DFT results

Formula; Space group; System; Theory; Remark; Result
aluminum nitride; P6_3mc; ordered alloy formed by replacing 1 out of every 8 N atoms with Si, hexagonal wurtzite, P3m1-symmetric Al8N7Si cell with no net charge, stretched along [0001], free of lateral and shear stress; DFT-PBEsol; -; "true tensile stress (at 1% tensile strain) 2.77 GPa; true tensile stress (at 2.5% tensile strain) 6.92 GPa; true tensile stress (at 5% tensile strain) 13.6 GPa; true tensile stress (at 7.5% tensile strain) 19.5 GPa; true tensile stress (at 8.8% tensile strain) 22.0 GPa; true tensile stress (at 10% tensile strain) 24.1 GPa"
amorphous SiO2 with 4.1×10¹⁴ OH/cm²; -; "reaction O-H* + MoO2Br2 → O-MoO2Br* + HBr at a full inhibitor layer of (dimethylamino)trimethylsilane (bound by SiMe3(NMe2) + H* → SiC3H9* + C2H7N; 2.8 per nm²), less one molecule per cell,, cell footprint 1.45 nm²"; r²SCAN+rVV10; "one patch of a glass that a learned potential made; the slab has a lower form"; "Bader charge of the reacting O atom at the transition state -1.39 e; Bader charge of the reacting H atom at the transition state 0.45 e; Bader charge of the reacting Mo atom at the transition state 2.48 e; Bader charge of the reacting Br atom at the transition state -0.48 e"
aqueous complexation reaction [Cr(H2O)6]3+ + NH2OH = [Cr(NH2OH)(H2O)5]3+ + H2O; -; ligand, in any protonation state: hydroxylamine; PBE0-D3(BJ)/SMD//B3LYP-D4 with 12 explicit outer waters; "the same calculation in ωB97M-V/SMD missed its lab check; the method's mean absolute error on like measurements is 2.2 log units"; log10 of the binding constant at 25 °C 4.8
a C dangling bond (backed by three Si) near the interface of SiO2 on the polar faces of 4H-SiC (model 2); -; 0.8 Å into the 4H-SiC from interface 2, the C face, (000-1), of 4H-SiC against SiO2, total charge 0, reaction: C• + H2 → C-H + H; r²SCAN+rVV10; "one path at one site in one model; the same calculation in HSE06 missed its lab check"; "energy of the initial state relative to the neutral dangling bond alone and H2 in the gas -0.01 eV; energy of the transition state relative to the neutral dangling bond alone and H2 in the gas 0.78 eV; energy of the final state relative to the neutral dangling bond alone and H2 in the gas 0.16 eV; reaction energy from separated reactants to separated products 0.31 eV"
NiSi(010) (clean surface, Pnma indexing, b = shortest axis); -; "O atom (bonded to C; one of 2 alike) of intact adsorbed CoCp(CO)2, coverage 0.89 × 10¹⁴ cm⁻²"; RPBE ΔSCF on r²SCAN+rVV10 geometries; "not checked against measurements; the thin slab distorts; the surface is metastable, as it has a lower form; partly dissociated, with a bond stretched by over 18%; a bond of the surface opens"; core-level O 1s binding-energy shift (relative to O bonded to C in gaseous CoCp(CO)2, after adding the adsorbate-free surface's work function) -2.96 eV
the reaction MoF4* → MoF3* + F* on Si-terminated hexagonal MoSi2(10-11); -; -; harmonic transition-state theory on RPBE//rev-vdW-DF2; the surface itself rearranges; "log10 of the forward rate constant in s⁻¹ (200 °C) 13.0; log10 of the forward rate constant in s⁻¹ (300 °C) 13.1; log10 of the forward rate constant in s⁻¹ (400 °C) 13.1"
the gas-phase reaction Al(C2H5)2Br → Al(C2H5)2 + Br; -; -; CCSD(T)//PBE0-D3(BJ); not checked against measurements; reaction enthalpy at 298 K 445.4 kJ/mol
boron arsenide; F-43m; intrinsic-type stacking fault on the (111) plane, in-plane biaxial strain of −2% (negative = compressive); LDA on r²SCAN geometries; -; step in an electron's potential energy across the fault (going towards the cation face) -0.044 eV